First-principles data

According to HSE06 ΔSCF on r2SCAN+rVV10 geometries, a surface Zr atom (bonded to 6 O, and to Br of the adsorbate; 1.1 Å below the adsorbate-free surface's top heavy atom) beside intact adsorbed HBr on bare monoclinic ZrO2(-111) (coverage 0.75 per nm²) (remark: its lab check passed, but had no case like this; at best metastable, as a reacted form is lower; less sure for a transition metal in a compound) has a core-level Zr 3d5/2 binding-energy shift (relative to the substrate's own line) of 0.21 eV.